DFT results

Calculations on ZrNbSi4C6 [Pmm2] with PBEsol yield a density of 4.317 g/cc, a mean NN distance of 1.944 Å, a length of lattice vector a of 3.178 Å, a cell length b of 3.187 Å, a unit cell dimension c of 13.99 Å and a ⟨d⟩ from the Nb site to its 4 NNs of 2.051 Å.
With HSE03, we obtain for FeWP2 [P6_3/mmc] (remark: doubtful: the average over energy may be far from the value at the Fermi level itself, and can even change the other way) a DOS near E_F (about ±0.4 eV) of 0.369 states/eV per atom.
Calculations on Ag2F3 [R-3c] (started as R-3c) with HISS (remark: doubtful: the run may have ended in a false, metastable or unconverged electronic or spin state) yield a calculated band gap E_g of 0.0 eV.
Calculations on BeSnPSb [Cc] with HSE06 yield a bulk modulus B_0 of 65 GPa.